Simulation summary

W3Ni2 [C2/m] by r2SCAN => bulk modulus B 286 GPa
InTaZr2 [P4/mmm] by MS-PBEl => computed band gap 0.00 eV
Pt2ZrS2Te4 [P3m1], +2.25% biaxial strain parallel to (0001) by r2SCAN+rVV10 => density of electronic states g(E) within roughly 0.2 eV on either side of the Fermi level 0.433 states/eV per atom, strain energy 10.19 meV per atom, average in-plane stress (σ_xx + σ_yy)/2 (tensile > 0) 3.006 GPa
AuSn2In [I4/mmm] by mBEEF => mean atomic volume 23.4 Å3/atom
GaAgHf4 [I422] by PBEsol => E_f -0.17 eV/atom
ZnPbS2 [Pmn2_1], external pressure of 4 GPa by r2SCAN+rVV10 => mass per unit volume 6.655 g/cm^3, average nearest-neighbor distance ⟨d_NN⟩ 2.455 Å, minimum first-shell distance around S 2.266 Å, maximum first-shell S–neighbour separation r_max 2.920 Å, ΔV/V -16.83 %
Pd7Ni [Fm-3m] by r2SCAN+rVV10 => mean atomic volume 14.3 Å3/atom
orthorhombic perovskite ScLaO3, +1.2% axial strain in the [010] direction by r2SCAN+D3(BJ)-ATM (remark: without LO-TO splitting) => highest-frequency Γ mode without LO–TO splitting 673 cm^-1